DFT results

| formula | case | method | remark | largest spin moment on one atom [μB] |
|---|---|---|---|---|
| ZrMnSrN3 | (110)-oriented film, about 9 Å thick (on the ordered crystal's own axes), with Pb for the outermost Sr | PBEsol | doubtful | 2.002 |